Crystal, Symmetry, Case, Method, Remark, Result
Cu3SbS4, "Pmn2_1, #31", "Te_{Sb} center, 1 out of 4", GGA-PBEsol, -, density of states within about 0.4 eV of the Fermi level 0.349 states/eV per atom
ZnZrSc2, "P4/mmm, #123", "neutral Zr_{Zn} center, vs. pure elements, 32 atoms/cell", r2SCAN+SOC, doubtful: it includes the strain energy of another functional's geometry, formation energy 2.5 eV
ZnCaCl4, "I4_1/a, #88", -, GGA-PBEsol, -, electron effective mass 0.40 electron masses
Zn4Cd2Mg2Te3Se5, "Pm, #6", -, GGA-PBEsol, -, hole mass (harmonic mean over directions) 0.247 m_e; energy of mixing from MgCdZn2Te4 and MgCdZn2Se4 in the R3m structure 31.98 meV/atom
NaK2I3, "Immm, #71", "(100) slab, d_slab = 4.8 Å", SCAN+rVV10, doubtful: it includes the strain energy of another functional's geometry, surface energy 0.2 J/m²
InAu2Y, "P6_3/mmc, #194", "(10-10) slab, d_slab = 12.2 Å", r2SCAN+SOC, doubtful, density of states within about 0.2 eV of the Fermi level 0.505 states/eV per atom
InCu, -, "(10-10) slab, approximately 11 Å thick, with Au on the outermost In sites", r²SCAN, -, density of states within about 0.2 eV of the Fermi level 0.378 states/eV per atom
CdPbSe2, "P6_3mc, #186", "(10-10) slab, d_slab = 7.3 Å", HSE06@PBE, -, electron affinity 3.6 eV
SnZn5CaLi5, "Cm, #8", -, SG4, -, formation energy -0.1 eV per atom
CoPdNi4, P3m1, "(11-20) surface, 6.3 Å film", SevenNet-0 (machine-learned potential), -, surface energy 1.8 J/m²
chalcostibite copper antimony disulfide, "Pnma, #62", "Ti_{Cu} center, dopant: Ti, 25%", r2SCAN+D3(BJ)-ATM, doubtful, net spin moment of the cell 0.417 μB; largest spin moment on one atom 0.291 μB
Nb4GeC2Sb, "P-6m2, #187", -, BEEF-vdW, doubtful: it includes the strain energy of another functional's geometry, formation energy -0.5 eV per atom